DFT results

Formula & Space group & System & Theory & Calculated band gap [eV] \\
\hline
(11-20) SrMgCu$_{2}$Ga$_{2}$ surface & #164 & slab thickness = 6.4 Å & DFT-PBEsol & 0.0 \\